Calculated properties

HSE06 predicts that vacant O site near the boundary between non-crystalline HfO₂ and non-crystalline SiO₂ (0.8 Å from interface 1 on the amorphous SiO₂ side) (remark: one site in one model; one charge is only metastable; this method missed its lab check) has an ε(0/-1) − E_VBM, a-HfO₂ of 6.57 eV.